Calculated properties

According to GFN1-xTB (tight binding), rhombohedral In3Al4P4As3 (R3m, no. 160) has a second-order elastic constant C44 of 17.95 GPa, a Poisson's ratio (Voigt–Reuss–Hill average) of 0.347, an empirical Vickers hardness estimate of 3.292 GPa, an aggregate compressional wave velocity V_P of 4.777 km s⁻¹, a polycrystalline transverse sound velocity of 2.313 km s⁻¹ and an elastic Debye temperature θ_D of 270.9 K.
At the MACE-MPA-0+D3(BJ) (machine-learned potential) level, trigonal Ga4TeSe2S (P3m1, no. 156) shows a second-order elastic constant C44 of 12.10 GPa and a Poisson's ratio (Voigt–Reuss–Hill average) of 0.262.